First-principles data

At the hybrid DFT (HSE06) level, the point defect As_N in beta-silicon nitride (P63/m) (charge -1, spin 1/2, on the N site with 3 Si at a mean 1.74 Å, about C1 symmetry, nucleus: N with 3 Si at 1.71 to 1.76 Å, 1.76 Å from the atom with the most spin) (remark: this charge is never the stable one; the sign means little, as η is near 1) shows a CQ(¹⁴N) of 1.38 MHz and a η of 0.98.
According to r2SCAN on HSE06 geometries, F on N's site in wurtzite GaN (P63mc) (charge +1, spin 1/2, about Cs symmetry, nucleus: N with 4 Ga at 1.94 to 1.95 Å, 1.95 Å from the atom with the most spin) (remark: this charge is never the stable one) has a CQ(¹⁴N) of -0.14 MHz and an atomic spin population (Voronoi partitioning) of 0.074 electrons.